Simulation summary

Formula, Symmetry, Functional, Remark, Result
trigonal ZrSn2O6, "P-31m, #162", LDA+U, -, B0 195 GPa
tetragonal CaS2, "I4/mcm, #140", PET-OMAD-S (machine-learned potential), -, B0 57 GPa
trigonal ZrTi2SSe5, "P3m1, #156", PBEsol, -, density of electronic states g(E) within roughly 0.2 eV on either side of the Fermi level 0.246 states/eV per atom
cubic MgRh3B, "Pm-3m, #221", PBEsol, without LO-TO splitting, maximum zone-center phonon frequency (no LO-TO splitting) 602 1/cm
TiNbSi2, Immm, MACE-MPA-0 (machine-learned potential), -, shear modulus (VRH average) 68.93 GPa; Young's modulus (Voigt–Reuss–Hill average) 181.6 GPa; Poisson's ratio (Voigt–Reuss–Hill average) 0.317; polycrystalline longitudinal elastic wave velocity vl 6.919 km s⁻¹; transverse acoustic velocity vT in polycrystalline form 3.579 km s⁻¹; Debye temperature from elastic constants 481.6 K
rhombohedral NaFePb2O6, "R3, #146", PBEsol, doubtful; without LO-TO splitting, maximum zone-center phonon frequency (no LO-TO splitting) 584 1/cm
tetragonal Mg3Sc4Ir, "P4/mmm, #123", PBEsol, -, density of electronic states g(E) within roughly 0.2 eV on either side of the Fermi level 0.934 states/eV per atom; spin polarization ratio near the Fermi energy 3.41 %
tetragonal NiAu, "P4/nmm, #129", HSE06, doubtful: the cell isn't fully relaxed, formation energy 0.0 eV atom⁻¹